Computed values

SrPbLa4O8 [Amm2]
functional: MACE-MPA-0 (machine-learned potential)
remark: doubtful: the cell and its end members may not have kept one structure
excess enthalpy over a mechanical mixture of Cmcm SrLa2O4 and Cmcm PbLa2O4: 2.359 meV atom⁻¹